{"formula": "Hf-Fe-Ir compound HfFeIr2", "sg": "P4/mmm", "xc": "GGA-PBEsol", "bulk elastic modulus [GPa]": 248}